DFT results

crystal & symmetry & case & functional & remark & surface energy per unit area [J/m2] \\
\hline
MgCo6Ge6 & P6/mmm & (11-21) surface, no spin & r2SCAN meta-GGA & - & 1.6 \\
ZrTiAs & I4/mmm & (112) face & r2SCAN meta-GGA & - & 1.7 \\
Zn$_2$Ti$_3$O$_8$ & P4$_3$32 & (110) face & r2SCAN meta-GGA & - & 0.8 \\
Na$_2$SiP$_2$ & Ibam & (130) face & r2SCAN meta-GGA & - & 0.4 \\
Zr$_6$PtBi$_2$ & P$\bar{6}$2m & (11$\bar{2}$0) face & r2SCAN meta-GGA & - & 1.4 \\
IrAl$_3$ & P6$_3$/mmc & (10$\bar{1}$1) face & r2SCAN meta-GGA & - & 1.3 \\
Na$_4$Ni$_5$O$_{10}$ & P$\bar{1}$ & (120) face & r2SCAN+U & - & 0.7 \\
orthorhombic ZnSb & Pbca & (111) face & r2SCAN meta-GGA & - & 0.4 \\
ZnMn$_2$Te$_4$ & Fd$\bar{3}$m & (311) face & r2SCAN meta-GGA & - & 0.4 \\
L12 ScAl$_3$ & Pm$\bar{3}$m & (221) face & DFT-LDA & - & 1.6 \\
ZrMoN$_2$ & Pnma & (011) face & r2SCAN meta-GGA & - & 2.1 \\
AgCu$_2$AsSe$_4$ & I$\bar{4}$2m & (102) face & r2SCAN+rVV10 & - & 0.4 \\
CuV$_2$Te$_4$ & Pm & (10$\bar{1}$) face & r2SCAN+rVV10 & - & 0.5 \\
BaScO$_3$ & Pm$\bar{3}$m & (100) face & r2SCAN meta-GGA & - & 0.9 \\
Ti4NbC4 & I4/m & (001) surface & r2SCAN meta-GGA & - & 1.9 \\
Mg2Co3Si & P63/mmc & (10-11) surface & r2SCAN meta-GGA & - & 1.8 \\
CaHoGaO$_4$ & Pnma & (121) face & r2SCAN meta-GGA & - & 1.2 \\
Hf$_2$SnN MAX phase & P6$_3$/mmc & (10$\bar{1}$3) face & r2SCAN meta-GGA & - & 1.4 \\
V2TcOs & Fm-3m & (211) surface & r2SCAN meta-GGA & - & 3.3 \\
LuSiB & P$\bar{6}$m2 & (11$\bar{2}$2) face & GGA-PBEsol & - & 1.8 \\
CaSc2O4 & Pnma & (101) surface & r2SCAN+rVV10 & - & 1.7 \\
TlCu$_{15}$Zn$_8$Ge$_8$S$_{32}$ & P$\bar{4}$ & (110) face & r2SCAN meta-GGA & may be polar & 0.5 \\
sigma-phase Nb$_2$Al & - & (310) face & r2SCAN meta-GGA & - & 2.4 \\
La2Ni3 & Cmce & (131) surface, no spin & r2SCAN meta-GGA & - & 1.0 \\